Compound & Space group & System & Theory & Remark & Result \\
\hline
half-Heusler MgCuSb & - & geometry optimized at the r²SCAN level & GGA-PBEsol & - & specific Sharvin conductance, (001) plane 0.184 ×10¹⁵ S/m²; specific Sharvin conductance, (110) plane 0.190 ×10¹⁵ S/m²; specific Sharvin conductance, (111) plane 0.194 ×10¹⁵ S/m² \\
tetragonal intermetallic PdGa5 & I4/mcm & geometry optimized at the r²SCAN level & r²SCAN+SOC & - & specific Sharvin conductance, (001) plane 0.548 ×10¹⁵ S/m²; specific Sharvin conductance, (100) plane 0.285 ×10¹⁵ S/m²; specific Sharvin conductance, (110) plane 0.277 ×10¹⁵ S/m²; specific Sharvin conductance, (101) plane 0.398 ×10¹⁵ S/m²; specific Sharvin conductance, (111) plane 0.364 ×10¹⁵ S/m² \\
rammelsbergite (NiAs2) & Pnnm & r2SCAN structure, axes c < a < b & r²SCAN+SOC & - & specific Sharvin conductance, (001) plane 0.468 ×10¹⁵ S/m²; specific Sharvin conductance, (100) plane 0.401 ×10¹⁵ S/m²; specific Sharvin conductance, (010) plane 0.420 ×10¹⁵ S/m²; specific Sharvin conductance, (110) plane 0.414 ×10¹⁵ S/m²; specific Sharvin conductance, (101) plane 0.476 ×10¹⁵ S/m²; specific Sharvin conductance, (011) plane 0.463 ×10¹⁵ S/m² \\
K2SnBi & Pbcm & r2SCAN structure, axes c < a < b & HSE & without dispersion, so weakly bound layers or chains may lie too far apart; this method found a gap on its coarse mesh, which may be false & specific Sharvin conductance, (001) plane 0.168 ×10¹⁵ S/m²; specific Sharvin conductance, (100) plane 0.0187 ×10¹⁵ S/m²; specific Sharvin conductance, (010) plane 0.0167 ×10¹⁵ S/m²; specific Sharvin conductance, (110) plane 0.0197 ×10¹⁵ S/m²; specific Sharvin conductance, (101) plane 0.123 ×10¹⁵ S/m²; specific Sharvin conductance, (011) plane 0.152 ×10¹⁵ S/m² \\
cubic scandium rhodium germanide (Sc4Rh7Ge6) & Im-3m & geometry optimized at the r²SCAN level & LAK & - & specific Sharvin conductance, (001) plane 0.345 ×10¹⁵ S/m²; specific Sharvin conductance, (110) plane 0.360 ×10¹⁵ S/m²; specific Sharvin conductance, (111) plane 0.364 ×10¹⁵ S/m² \\
cubic intermetallic Pd3In & Pm-3m & geometry optimized at the r²SCAN level & r²SCAN+SOC & - & specific Sharvin conductance, (001) plane 0.723 ×10¹⁵ S/m²; specific Sharvin conductance, (110) plane 0.742 ×10¹⁵ S/m²; specific Sharvin conductance, (111) plane 0.745 ×10¹⁵ S/m² \\
oP10-chromium tetraboride & - & r2SCAN-relaxed structure, c < a < b & HSE & - & specific Sharvin conductance, (001) plane 0.0493 ×10¹⁵ S/m²; specific Sharvin conductance, (100) plane 0.126 ×10¹⁵ S/m²; specific Sharvin conductance, (010) plane 0.110 ×10¹⁵ S/m²; specific Sharvin conductance, (110) plane 0.127 ×10¹⁵ S/m²; specific Sharvin conductance, (101) plane 0.0776 ×10¹⁵ S/m²; specific Sharvin conductance, (011) plane 0.0735 ×10¹⁵ S/m² \\
hexagonal intermetallic Y5Ir3 & P6_3/mcm & geometry optimized at the r²SCAN level & r²SCAN & the structure isn't fully relaxed & specific Sharvin conductance, (0001) plane 0.264 ×10¹⁵ S/m²; specific Sharvin conductance, (10-10) plane 0.215 ×10¹⁵ S/m²; specific Sharvin conductance, (11-20) plane 0.215 ×10¹⁵ S/m²; specific Sharvin conductance, (10-11) plane 0.248 ×10¹⁵ S/m² \\
LaMg3 & Fm-3m & r2SCAN structure & r²SCAN+SOC & - & specific Sharvin conductance, (001) plane 0.416 ×10¹⁵ S/m²; specific Sharvin conductance, (110) plane 0.434 ×10¹⁵ S/m²; specific Sharvin conductance, (111) plane 0.439 ×10¹⁵ S/m² \\
orthorhombic sodium boride (Na3B20) & Cmmm & r2SCAN-relaxed structure, c < a < b & HSE & - & specific Sharvin conductance, (111) plane 0.220 ×10¹⁵ S/m² \\
B27 titanium monosilicide & - & - & r²SCAN & not checked against measurements & specific Sharvin conductance, (111) plane 0.243 ×10¹⁵ S/m²; orientation-averaged ballistic conductance per unit area 0.240 ×10¹⁵ S/m² \\
hexagonal intermetallic ZrAuGa & P-6m2 & geometry optimized at the r²SCAN level & r²SCAN+SOC & - & specific Sharvin conductance, (0001) plane 0.184 ×10¹⁵ S/m²; specific Sharvin conductance, (10-10) plane 0.168 ×10¹⁵ S/m²; specific Sharvin conductance, (11-20) plane 0.171 ×10¹⁵ S/m²; specific Sharvin conductance, (10-11) plane 0.180 ×10¹⁵ S/m² \\
orthorhombic copper cadmium arsenide (Cu7Cd4As) & Pnnm & r2SCAN-relaxed structure, c < a < b & HSE & - & specific Sharvin conductance, (001) plane 0.409 ×10¹⁵ S/m²; specific Sharvin conductance, (100) plane 0.377 ×10¹⁵ S/m²; specific Sharvin conductance, (010) plane 0.417 ×10¹⁵ S/m²; specific Sharvin conductance, (110) plane 0.393 ×10¹⁵ S/m²; specific Sharvin conductance, (101) plane 0.400 ×10¹⁵ S/m²; specific Sharvin conductance, (011) plane 0.419 ×10¹⁵ S/m² \\
MgAlSi & Pnma & - & GGA-PBEsol & not checked against measurements & specific Sharvin conductance, (111) plane 0.606 ×10¹⁵ S/m²; orientation-averaged ballistic conductance per unit area 0.547 ×10¹⁵ S/m² \\
orthorhombic intermetallic YPdSn & Pnma & r²SCAN geometry, b < a < c setting & LAK & - & specific Sharvin conductance, (111) plane 0.429 ×10¹⁵ S/m² \\
B33 nitinol & Cmcm & crystal structure from r2SCAN, cell edges a, c, b in order of increasing length & LAK & - & specific Sharvin conductance, (001) plane 0.358 ×10¹⁵ S/m²; specific Sharvin conductance, (100) plane 0.401 ×10¹⁵ S/m²; specific Sharvin conductance, (010) plane 0.290 ×10¹⁵ S/m²; specific Sharvin conductance, (110) plane 0.393 ×10¹⁵ S/m²; specific Sharvin conductance, (101) plane 0.419 ×10¹⁵ S/m²; specific Sharvin conductance, (011) plane 0.351 ×10¹⁵ S/m² \\